Calculated properties

[DFT-r2SCAN] Yb5Si3 [No. 140]: G = 40 GPa, elastic modulus = 96 GPa